Calculated properties

Within r2SCAN+rVV10 with independent particles and HSE06's gap, where absorption reaches 1 per μm, Bi2MgSe4 (R-3m) (gap: HSE06, wavelength: 589, thickness: 500) is found to have a photon energy at which absorption reaches 1 per μm of 1.77 eV.

GePO2F5 (C2) (gap: HSE06, wavelength: 589, thickness: 500) was studied in r2SCAN with independent particles and HSE06's gap, where absorption reaches 1 per μm, where its photon energy at which absorption reaches 1 per μm equals 7.56 eV.

Within r2SCAN+D4 with independent particles and HSE06's gap, where absorption reaches 1 per μm, CdGeP2 (Pna2_1) (gap: HSE06, wavelength: 589, thickness: 500) is found to have a photon energy at which absorption reaches 1 per μm of 2.06 eV.

Within r2SCAN with independent particles and HSE06's gap, where absorption reaches 1 per μm, LiThFeH5 (Imm2) (gap: HSE06, wavelength: 589, thickness: 500) (remark: by direct transitions alone, 0.23 eV above the indirect gap) is found to have a photon energy at which absorption reaches 1 per μm of 1.23 eV.